Crystal	Symmetry	Theory	Perceptual lightness L*	Colour parameter a*	b*	CIELAB chroma C*
GdH2	Fm-3m	r²SCAN	52	-3	-6	7
tetragonal Mn2CoZn	P4mm, #99	r²SCAN	78	3	4	5
trigonal CaLaPt2Zn2	P-3m1, #164	r²SCAN	78	3	9	10
TiCoRuSn	F-43m	r²SCAN	77	-3	-5	6
Ca3PdPt6B2	R-3m	r²SCAN	80	4	5	7
VNiRuGe	I-4m2	r²SCAN	80	0.00	-3	3
tetragonal ordered Ba0.2Sr0.8Zn	P4/mmm, #123	r²SCAN	83	0.00	-1	1
hexagonal Ti3PtC2	P6_3/mmc, #194	r²SCAN	78	1	9	9